{"compound": "ordered In0.75Ga0.25Se0.75S0.25", "system": "Zn at the Ga position in a sheet, 1 in 4", "method": "r²SCAN", "substitution energy [eV]": 0.77}
{"compound": "Co2Rh", "space_group": "P4/nmm", "system": "(100) face, 10.3 Å film", "method": "optPBE-vdW", "density of states within about 0.2 eV of the Fermi level [states/eV per atom]": 1.389, "spin polarisation near the Fermi level [%]": -31.37, "largest spin moment on one atom [μB]": 1.827}
{"compound": "Ca3LaNi8", "space_group": "R3m", "system": "neutral Ca-site vacancy (next to 1 Ca, 3 La and 12 Ni), 36-atom cell", "method": "LDA", "density of states within about 0.4 eV of the Fermi level [states/eV per atom]": 0.845}
{"compound": "Ni3AgSn2Sb", "space_group": "Cm", "system": "(010) surface, 6.2 Å film", "method": "MACE-MPA-0 (machine-learned potential)", "surface energy [J/m2]": 0.84}
{"compound": "In4Rh", "space_group": "P4/mmm", "system": "(001) face, 12.0 Å film", "method": "r²SCAN", "work function [eV]": 3.82}
{"compound": "MoPt2", "space_group": "Immm", "system": "(110) surface, 6.8 Å film", "method": "HSE", "work function [eV]": 5.24}
{"compound": "CoPt3", "system": "(111) film, about 11 Å thick, with Fe for the outermost Co", "method": "HSE", "work function [eV]": 5.24}
{"compound": "F4NiSr", "space_group": "Cmc2_1", "system": "(010) face, 21.5 Å film", "method": "GGA-PBEsol", "remark": "not the ground state", "net moment [μB/atom]": 0.33}
{"compound": "In5AlN3As3", "space_group": "P31m", "method": "r²SCAN", "calculated band gap [eV]": 0.00}
{"compound": "CoFe6NiPt2", "space_group": "P4mm", "system": "(110) face, 3.8 Å film", "method": "HSEsol", "remark": "doubtful: it includes the strain energy of another functional's geometry", "surface energy [J/m2]": 2.34}
{"compound": "ordered Sr0.75Ca0.25Al2", "space_group": "R3m", "system": "K at the Sr position (next to 12 Al, 3 Ca and 1 Sr), 1 in 12", "method": "r²SCAN+SOC", "density of states within about 0.4 eV of the Fermi level [states/eV per atom]": 0.494}
{"compound": "Pt2Ta", "space_group": "I4/mmm", "method": "rev-vdW-DF2", "density of states within about 0.2 eV of the Fermi level [states/eV per atom]": 0.416, "mean Fermi velocity [10⁵ m/s]": 5.121}
{"compound": "CdO2Sn", "space_group": "Pm", "system": "neutral O-site vacancy (site 2 of 6), 24-atom cell", "method": "HSE", "calculated widest gap near the Fermi level [eV]": 0.637, "calculated gap between filled and empty levels [eV]": 0.637}
{"compound": "AsGa2In5P6", "space_group": "Cm", "method": "GGA-PBEsol", "shear modulus (Hill average) [GPa]": 35.68, "Young's modulus (Hill average) [GPa]": 91.32, "Poisson's ratio (Hill average)": 0.280, "Vickers hardness (empirical estimate) [GPa]": 5.388}
{"compound": "CdHg4ZnS6", "space_group": "Cm", "system": "(010) surface, 12.2 Å film", "method": "HISS", "electron affinity [eV]": 4.63}
{"compound": "Cl6Cs2CuMn", "space_group": "I4/mmm", "system": "(100) face, 14.4 Å film", "method": "r²SCAN", "mean distance to the nearest neighbour [Å]": 2.551, "distance between the film's outermost nuclei [Å]": 14.34, "shortest distance between two atoms [Å]": 2.210}
{"compound": "Ga3MgPt3", "space_group": "R-3", "system": "(10-11) face, 11.0 Å film", "method": "HSE", "calculated band gap [eV]": 0.00}
{"compound": "Cu6PtZn", "space_group": "P4/mmm", "system": "neutral Cu-site vacancy (site 2 of 2), 32-atom cell, from the pure elements", "method": "PET-OMat-S (machine-learned potential)", "defect formation energy [eV]": 1.01}
{"compound": "P2Pt2SrY", "space_group": "P-3m1", "method": "GGA-PBEsol", "density of states within about 0.2 eV of the Fermi level [states/eV per atom]": 0.232, "shear modulus (Hill average) [GPa]": 48.28, "Young's modulus (Hill average) [GPa]": 126.6, "elastic constant C11 [GPa]": 225.6, "elastic constant C12 [GPa]": 128.2, "elastic constant C13 [GPa]": 58.11}
{"compound": "In3Sc2", "space_group": "P4/m", "method": "v2-sregTM", "density of states within about 0.2 eV of the Fermi level [states/eV per atom]": 0.701}
{"compound": "Ga2Ni5Pt2", "space_group": "C2/m", "system": "(110) face, 13.5 Å film", "method": "r²SCAN", "work function [eV]": 4.94}
{"compound": "La2AsSb", "space_group": "R-3m", "system": "P substituting for Sb, 1 in 7", "method": "OFR2", "density of states within about 0.4 eV of the Fermi level [states/eV per atom]": 0.154}
{"compound": "In2NP", "space_group": "Cm", "system": "neutral In-site vacancy (site 3 of 6), 36-atom cell", "method": "WC", "calculated gap between filled and empty levels [eV]": 0.000}
{"compound": "Ge2HfNi", "space_group": "P4/nmm", "system": "neutral Ge self-interstitial, 32-atom cell, from the pure elements", "method": "GGA-PBEsol", "defect formation energy [eV]": 2.98}
{"compound": "RuZnZr2", "space_group": "P4/mmm", "method": "r²SCAN+D3(BJ)-ATM", "calculated band gap [eV]": 0.00}
{"compound": "GaGeMg2", "space_group": "P2_1/m", "system": "(010) face, 4.0 Å film", "method": "HSE", "calculated smallest direct gap [eV]": 0.720}
{"compound": "M'-dysprosium tantalate", "system": "(010) face, 10.9 Å film", "method": "HSE", "remark": "not the ground state", "largest spin moment on one atom [μB]": 4.911}
{"compound": "Ga5InSe5Te", "system": "neutral Ga-site vacancy (site 4 of 5) in a sheet, 36-atom cell", "method": "SOGGA", "net spin moment of the cell [μB]": 1, "largest spin moment on one atom [μB]": 0.147}
{"compound": "Fe2Ni6Pd", "space_group": "C2/m", "method": "GGA-PBEsol", "lattice constant a [Å]": 7.920, "lattice constant b [Å]": 3.535, "lattice constant c [Å]": 7.520, "density [g/cm³]": 9.474, "mean distance to the nearest neighbour [Å]": 2.448, "β of the conventional cell [°]": 108.3}
{"compound": "AlCuNi2", "space_group": "I4/mmm", "system": "(100) face, 9.3 Å film", "method": "r²SCAN+rVV10", "density of states within about 0.2 eV of the Fermi level [states/eV per atom]": 0.426}
{"compound": "CrF8Sc2", "space_group": "C2/m", "system": "(110) face, 10.2 Å film", "method": "HISS", "calculated band gap [eV]": 5.30}
{"compound": "As2Ca2Cd", "space_group": "Cmc2_1", "system": "(010) face, 16.2 Å film", "method": "HSE", "surface energy [J/m2]": 0.78}